First-principles data

1. intermetallic Hf6Pd7Al16 (space group Fm-3m): DFT (r2SCAN) L* 78, redness (a*) -4, CIELAB b* (+ yellow, − blue) -2, C*ab 4
2. intermetallic SrAg2Au3 (space group P6/mmm): DFT (r2SCAN) L* 88, redness (a*) -4, CIELAB b* (+ yellow, − blue) 27, C*ab 27